Calculated properties

| crystal | symmetry | case | theory | lattice constant a [Å] | lattice constant c [Å] | density [g/cm³] | mean distance to the nearest neighbour [Å] | shortest distance from S to its first shell of neighbours [Å] | longest distance from S to its first shell of neighbours [Å] |
|---|---|---|---|---|---|---|---|---|---|
| ordered MgS0.875Se0.125 | P3m1, #156 | ε_[0001] = -1%, uniaxial | DFT (PBEsol) | 4.037 | 25.93 | 2.259 | 2.446 | 2.434 | 2.454 |